Calculated properties

amorphous InGaZnO4 (cooled at 3 K/ps), O atom (bonded to 3 In and 1 Ga; 3.22 Å from the defect) at interstitial H (charge +1; as a hydroxyl; nearest metals Zn at 2.4 Å, Zn at 2.5 Å, In at 2.6 Å, In at 2.8 Å and Ga at 3.3 Å) by DFT (r2SCAN) (remark: such values missed their lab check; a learned potential made the glass) => ¹⁷O QCC (C_Q) 2.18 MHz, asymmetry parameter η of the electric field gradient tensor 0.64